{"compound": "trigonal BaSbAsO6", "space_group": "P-31m, #162", "method": "r2SCAN", "crystal density [g/cm³]": 5.393, "average distance from each atom to its closest neighbor [Å]": 2.011, "a-axis length [Å]": 5.110, "unit cell dimension c [Å]": 11.71, "Ba-site bond length averaged over the 6 nearest neighbours [Å]": 2.693}
{"compound": "monoclinic V5Pt", "space_group": "C2/m, #12", "method": "PBEsol", "bulk elastic modulus [GPa]": 225}